Computed values

When the reaction HNC(g) → CN(g) + H(g) (parent molecule: hydrogen isocyanide) is calculated with B2GP-PLYP-D3(BJ)//ωB97X-D3(BJ) (remark: not checked against measurements), the bond dissociation energy at 0 K is 4.85 eV.
We ran rev-vdW-DF2 on an adatom of Sb on free-standing monolayer InSe (remark: not checked against measurements) and found that its formation energy when neutral (from solid Sb) is 2.59 eV.
We ran r²SCAN on r²SCAN+rVV10 geometries on an S atom (bonded to 4 W of the surface) of reacted H2S (split into S (on W) and 2 × H (on W)) on bare W(110) slab (coverage 0.88 per nm²) (remark: other products may be lower) and found that its Bader charge of S (ground state) is -0.88 e, its Bader charge of S (with the core hole, counting its charge) is -0.66 e and its adsorbate's gain of Bader electrons with the core hole (which overstates the charge transfer) is 0.78.
We ran r²SCAN+rVV10 on O2 on fluorinated β-Ga2O3(010) (2.9 terminal F and 8.7 bridging F per nm²) (coverage 0.73 per nm², intact) (remark: the surface is metastable, as it has a lower form) and found that its deformation energy of the surface is 0.03 eV, its deformation energy of the adsorbate is 0.00 eV, its interaction energy of the deformed adsorbate and surface is -0.34 eV, its nonlocal dispersion term of the adsorption energy is -0.14 eV, its zero-point energy change on adsorption is 0.03 eV and its highest harmonic wavenumber of the adsorbate is 1619 cm-1.
When indium-doped SiGe (F-43m) with a dopant concentration of 8.7×10²⁰ atoms/cm³ (3.7% of the silicon replaced) (ordered alloy, periodic array of neutral dopants, at the undoped r2SCAN lattice, no spin-orbit coupling) is calculated with r²SCAN (remark: not checked against measurements), the number of free holes per dopant is 1.
We ran harmonic transition-state theory on RPBE//rev-vdW-DF2 on the reaction CuH* → Cu* + H* on Al-terminated θ-CuAl2(001) (remark: the surface itself rearranges; a lower minimum than the products' lies just after the saddle) and found that its log10 of the backward rate constant in s⁻¹ (300 °C, per site at unit coverages) is 11.8.
When the adsorbed product of the step BCl3 → BCl2* + Cl* on bare Ru(0001) slab (coverage 0.99 per nm²) is calculated with r²SCAN on r²SCAN+rVV10 geometries (remark: the product may have lower forms), the work function with the adsorbate is 4.82 eV.
When O_i-Al_Si in c-silicon (charge +1, C2v symmetry, local vibrational mode: the 2nd highest of 3, an asymmetric Si-Al-Si stretch) is calculated with r²SCAN, the share of the mode's kinetic energy (on the defect's Al) is 0.45, the share of the mode's kinetic energy (on a Si 2.34 Å from the defect's Al) is 0.23, the share of the mode's kinetic energy (on a Si 2.35 Å from the defect's Al) is 0.22 and the angle of the motion from a ⟨110⟩ direction (for the defect's Al) is 0 degrees.
When the gas-phase EI fragmentation ZrCl3(NSi2H6) + e⁻ → [NSi2H6]⁺ (rearrangement ion) + ZrCl3 + 2e⁻ is calculated with r²SCAN-D4//ωB97X-D3(BJ) (remark: not checked against measurements), the thermochemical threshold energy at 0 K is 10.46 eV.
When Mn_i in zinc-blende GeSi is calculated with DD-RSH-CAM (remark: a lower state may be missing; a less sure level; this method missed its lab check on levels), the zero phonon line (hole capture at charge +1) is 0.73 eV, the relaxation energy (hole capture at charge +1) is 0.10 eV, the emission peak if radiative (hole capture at charge +1) is 0.63 eV and the emission width at 300 K (hole capture at charge +1) is 0.17 eV.
We ran r²SCAN on amorphous SiO2 with one added Ag atom (charge 0, mean over cells) (remark: not checked against measurements; a learned potential made the glass) and found that its barrier to migrate 10 Å from its lowest site is 0.72 eV.
We ran harmonic transition-state theory on RPBE//rev-vdW-DF2 on the reaction SiH2Br* → SiHBr* + H* on Si-terminated ZrSi2(021) (axes c < a < b) and found that its log10 of the forward rate constant in s⁻¹ (200 °C) is 7.6, its log10 of the forward rate constant in s⁻¹ (300 °C) is 8.5, its log10 of the forward rate constant in s⁻¹ (400 °C) is 9.2 and its log10 of the backward rate constant in s⁻¹ (300 °C, per site at unit coverages) is 5.3.
When the product complex of the gas-phase reaction Hf(CH3)2Cp2 + SiH(OSiH3)3 → HfH(CH3)Cp2 + Si(CH3)(OSiH3)3 (singlet; second reactant: a molecular model of a hydride; surface modeled: silica) is calculated with PBE0-D3(BJ)//ωB97X-D3(BJ) (remark: not checked against measurements), the enthalpy at 298 K relative to the separated reactants is -65.4 kJ/mol.
When an O atom (bonded to 3 Ga; 2.83 Å from the defect) at an O vacancy (charge 0; the missing O was bonded to 1 In, 1 Ga and 1 Zn; nearest metals Zn at 2.2 Å, In at 2.2 Å, Ga at 2.6 Å, Zn at 3.2 Å and Zn at 3.3 Å) in low-density a-InGaZnO4 model with ρ = 5.53 g·cm⁻³ is calculated with r²SCAN (remark: such values missed their lab check; a learned potential made the glass; it may ionize in a larger cell; the sign means little, as η is near 1), the quadrupole coupling C_Q of ¹⁷O is -3.56 MHz and the field-gradient asymmetry η is 0.90.
When AlN(10-10), with one OH on each top Al and one H on each top N, after replacing 2.2 OH per nm² by Cl (0.93 nm² cell) is calculated with RPBE//r²SCAN+rVV10 (remark: the starting surface has a lower form), the shift of the vacuum level from the unmodified surface (against the potential deep in the slab) is 0.59 eV.
When V_O-N_O in wurtzite zinc oxide in P6_3mc (charge +2, spin 1/2, about Cs symmetry, nucleus: Zn with 1 N at 1.88 Å and 2 O at 1.89 Å, 1.88 Å from the atom with the most spin) is calculated with DD-PBE0 on HSE06 geometries (remark: the isotropic part lacks core polarization), the isotropic ⁶⁷Zn hyperfine coupling a is -35.9 MHz and the axial ⁶⁷Zn hyperfine coupling b (A∥ = a + 2b) is -3.47 MHz.
We ran HISS on an S vacancy with added 2 F near the interface of amorphous SiO2 on monolayer MoS2 (1.5 Å into the monolayer MoS2 from interface 1) (remark: one site in one model; not checked against measurements) and found that its binding energy (positive if bound) relative to 2 free F atoms (charge +1 before and after) is 6.57 eV and its binding energy (positive if bound) relative to 2 free F atoms (Fermi level at the VBM of monolayer MoS2) is 6.83 eV.
We ran PBEsol on r²SCAN geometries on titanium on a nickel site at an antiphase domain boundary lying on (110) in nickel monoaluminide in Pm-3m (with a shift of 1/2[1-11], after sliding sideways from the ideal structure) (remark: not checked against measurements; this method finds another magnetic state) and found that its segregation energy (on the site nearest the fault plane, negative if bound) is -0.573 eV.
We ran r²SCAN+rVV10 on ZrO2 + 3.12 at.% Ca (cation basis), orthorhombic Pbca, antipolar, with 1.56% of O sites empty to balance the dopant charge (clamped to the polar phase's (111) plane at +2% biaxial strain, in its own lowest orientation, one quasi-random Zr31CaO63 cell) and found that its mean Bader charge of Ca is 1.59 e, its mean Bader charge of Zr is 2.69 e and its mean Bader charge of O is -1.35 e.
We ran ωB97X-D3(BJ) on gaseous TaF3Cl2⁻ (doublet, anion of: dichlorotrifluorotantalum) and found that its zero-point energy is 0.210 eV, its lowest harmonic wavenumber is 45 cm-1 and its highest harmonic wavenumber is 635 cm-1.
When CCC adsorbed on Si-terminated PtSi(011) (axes b < a < c) is calculated with RPBE//rev-vdW-DF2 (remark: the same calculation in rev-vdW-DF2 missed its lab check; the surface itself rearranges), the formation energy (against CH4(g) and H2(g)) is 7.41 eV.
We ran LDA on polar o-HfO2 with 12.5% of the cations replaced by Sc and 3.12% of the O sites left vacant as compensation (stress-free, one quasi-random Hf28Sc4O62 cell, uniform polarization reversal through the tetragonal structure) (remark: not checked against measurements) and found that its switching barrier is 49.7 meV per formula unit, its energy of the reversed state relative to the start, with the dopants left in place is 24.2 meV per formula unit and its spontaneous polarization (half the charge switched along c) is 45.6 μC/cm².
We ran a collision-limit estimate on ωB97M-V//PBE0-D3(BJ) on the gas-phase reaction InCl2(acac) → InCl(acac) + Cl (acac: acetylacetonato) (remark: not checked against measurements) and found that its log10 of an upper bound on the high-pressure rate constant in s⁻¹ (200 °C) is -25.9, its log10 of an upper bound on the high-pressure rate constant in s⁻¹ (300 °C) is -18.3 and its log10 of an upper bound on the high-pressure rate constant in s⁻¹ (400 °C) is -13.0.
We ran rev-vdW-DF2//r²SCAN+rVV10 on the reaction Al* + 3 F* + 2 NH3(g) → Al vacancy + AlF3(NH3)2(g) at a top Al atom (originally bonded to 3 F and 3 O) on fluorinated α-Al2O3(0001), with 10.2 F per nm² (in a rebuilt form of the surface, 1.37 nm² cell) (remark: not checked against measurements; the starting site has a lower form; the surface has many rebuilt forms, and lower ones may exist) and found that its overall reaction energy per atom removed is 1.48 eV.
When the gas-phase oxidative addition MoCp(CO)(NO) + NH3 → MoH(NH2)Cp(CO)(NO) is calculated with ωB97X-D3(BJ) (ωB97X-V for some structures), the reaction entropy at 298 K and 1 bar is -154.3 J/(mol K) and the zero-point contribution to the reaction enthalpy is 1.4 kJ/mol.
When random vacancies on the Si sublattice of ruthenium monosilicide in Pm-3m (2.8 per 100 lattice sites, or 6% of the Si sites) is calculated with PBEsol, the typical distance from Si to the nearest Si is 2.88 Å, the typical distance from Si to the nearest Ru is 2.46 Å and the typical distance from Ru to the nearest Ru is 2.88 Å.
We ran PBE0-D3(BJ)//ωB97X-D3(BJ) on the gas-phase dissociative ionization e⁻ + CaO → Ca⁺ + O + 2 e⁻ (remark: not checked against measurements) and found that its thermochemical threshold energy at 0 K is 10.09 eV.
When the initial uptake of tricarbonyl(trimethylenemethane)ruthenium after the inhibitor (dimethylamino)trimethylsilane (100 Pa; a layer with a one-molecule gap in each cell wherever it stays) on Si0.5Ge0.5(100)-(2×1), with one H on each dimer atom versus amorphous SiO2 with 4.1 OH per nm² (precursor at 10 Pa) is calculated with transition-state theory on r²SCAN+rVV10 (no better than guessing on published processes) (remark: this method missed its lab check on sticking probabilities; first steps on ideal surfaces, not a film's selectivity; one patch of a glass that a learned potential made; the reference surface relaxed to a lower form; the slab has a lower form; this approach missed its lab check on selectivity; uptake on H-terminated SiGe is rough; uptake on SiO2 is rough), the log10 of the uptake rate on H-terminated SiGe over that on SiO2 (150 °C) is 0.4.
We ran r²SCAN-D4//PBE0-D3(BJ) on the gas-phase reaction WO2(NMe2)2 → WO2H(NMe2) + MeN=CH2 (remark: not checked against measurements) and found that its activation enthalpy at 298 K (one step) is 202.6 kJ/mol.
We ran r²SCAN on r²SCAN+rVV10 geometries on the reaction Si-O + HBr → Si-Br + H-O of one molecule with one Si-O bond in porous low-k organosilicate glass (SiCOH) with two methyl groups per three Si atoms (simulated as Si27C18O45H54) (at one 1.64 Å bond picked for a low transition state, with the attacked Si bonded to 3 O and 1 C, and the leaving O to 2 Si at an angle of 133° to the bond) (remark: barely checked against measurements; the glass is a bond-switching model; probably about 0.2 eV too low, to judge by coupled cluster on molecules) and found that its transition-state energy (relative to the free gas and the empty glass) is 1.07 eV and its activation barrier (from the molecule's lowest state beside the bond) is 1.29 eV.
When the band of the C-H stretch of CH3 bonded to N (the higher in wavenumber of 2 such; 2 modes per cell) at the reacting site after the step Ge-H* + SiMe3(NMe2) → Ge-NMe2* + SiHMe3 on Ge(100)-(2×1), with one H on each dimer atom (1.3 nm² cell) is calculated with rev-vdW-DF2 (remark: the product may have lower forms), the harmonic wavenumber (intensity-weighted mean) is 2923 cm-1.
We ran PBE0-D3(BJ)/SMD//B3LYP-D4 on the aqueous-phase H3O⁺-promoted hydrolysis of the Si–O linkage in a SiF3-OSi(NH2)3 cluster representing silicon oxynitride (3 further explicit waters, etchant at 1 mol/L, associative path) (remark: this method missed its lab check) and found that its Gibbs energy barrier at 25 °C (largest rise from the reactants or any minimum reached first) is 34.5 kJ/mol and its log10 of the Eyring rate per bond in s⁻¹ (25 °C, 1 mol/L of etchant) is 6.7.